Computed values

[DFT (PBEsol)] La2PdSn3 intermetallic (Cm): density of states within about 0.2 eV of the Fermi level = 0.606 states/eV per atom, shear modulus (Hill average) = 30.55 GPa, Young's modulus (Hill average) = 80.49 GPa, Drude plasma energy (mean over directions) = 1.960 eV, resistivity times mean free path, ρλ (mean over directions) = 36.46 10⁻¹⁶ Ω m², Poisson's ratio (Hill average) = 0.317
[HSE06 hybrid DFT] MgSi (magnesium silicide) (Cmcm): density of states within about 0.2 eV of the Fermi level = 0.311 states/eV per atom, mean Fermi velocity = 7.993 10⁵ m/s
[r2SCAN+D4] ordered Hg0.4Zn0.6Se0.4Te0.6 (R3m): formation energy = -0.44 eV per atom
[DFT (PBEsol)] Hf2TiC3 (hafnium titanium carbide) (I4/mmm): formation energy = -0.94 eV per atom